{"formula": "In5GaAlN7", "sg": "R3m", "xc": "MACE-MPA-0 (machine-learned potential)", "minimum optical phonon frequency ω_min at the Γ point (imaginary modes negative) [1/cm]": 41.75}
{"formula": "CaZn9Co2", "sg": "P6/mmm", "xc": "DFT-PBE", "mean atomic volume [Å³ per atom]": 14.6}